Calculated properties

Q: What does r2SCAN give for the complex formed by a Mn atom occupying a Ga lattice site and the N vacancy in wurtzite GaN (N↑ − N↓ equivalent to 5 μB at q = 0 and 4 μB at q = -1) (remark: such values missed their lab check)?
A: The relaxation energy in charge state 0, from the equilibrium geometry of charge state -1 is 0.67 eV, the Huang–Rhys factor S for relaxation in charge state 0 from the geometry of charge state -1 is 24, the 1D effective phonon energy ħΩ, charge 0, 0/-1 CCD is 24 meV, the relaxation energy in charge state -1, from the equilibrium geometry of charge state 0 is 0.65 eV, the Huang–Rhys factor S for relaxation in charge state -1 from the geometry of charge state 0 is 21 and the 1D effective phonon energy ħΩ, charge -1, 0/-1 CCD is 26 meV.

Q: What does r2SCAN give for an In atom occupying an Al lattice site in corundum (Al<sub>2</sub>O<sub>3</sub>) (N↑ − N↓ equivalent to 1 μB at q = -1 and 0 μB at q = -2) (remark: one charge is never the lowest (negative U); such values missed their lab check)?
A: The relaxation energy in charge state -1, from the equilibrium geometry of charge state -2 is 1.40 eV, the Huang–Rhys factor S for relaxation in charge state -1 from the geometry of charge state -2 is 31, the 1D effective phonon energy ħΩ, charge -1, -1/-2 CCD is 37 meV, the relaxation energy in charge state -2, from the equilibrium geometry of charge state -1 is 1.16 eV, the Huang–Rhys factor S for relaxation in charge state -2 from the geometry of charge state -1 is 25 and the 1D effective phonon energy ħΩ, charge -2, -1/-2 CCD is 36 meV.

Q: What does DD-r2SCAN give for the complex formed by substitutional Pt and a Si self-interstitial in diamond cubic Si (N↑ − N↓ equivalent to 1 μB at q = +1 and 0 μB at q = 0) (remark: it has rearranged away from the named sites; from an extrapolated curve; such values missed their lab check)?
A: The relaxation energy in charge state +1, from the equilibrium geometry of charge state 0 is 0.06 eV and the Huang–Rhys factor S for relaxation in charge state +1 from the geometry of charge state 0 is 2.7.

Task: estimate the r2SCAN result for Si on Hf's site next to a vacancy of O in monoclinic HfO2 (space group P21/c) (on the O site with 3 Hf neighbours at a mean 2.08 Å, net spin 0 μB at charge -2 and 1 μB at charge -3, in a metastable form at charge -2) (remark: it has rearranged away from the named sites; one charge is never the lowest (negative U); such values missed their lab check).
Answer: relaxation energy in charge state -2, from the equilibrium geometry of charge state -3 1.09 eV, Huang–Rhys factor S for relaxation in charge state -2 from the geometry of charge state -3 26, 1D effective phonon energy ħΩ, charge -2, -2/-3 CCD 35 meV and 1D effective phonon energy ħΩ, charge -3, -2/-3 CCD 31 meV